DFT results

With B3LYP-D4/C-PCM with no outer waters, we obtain for aqueous [Ni(NH3)2(H2O)4]³⁺ (octahedral, doublet) a minimum Ni–N_ammine distance of 1.908 Å, a longest Ni–ammine bond length of 1.914 Å, a shortest Ni–OH2 bond length of 1.950 Å and a largest Ni–O_w bond distance of 2.125 Å.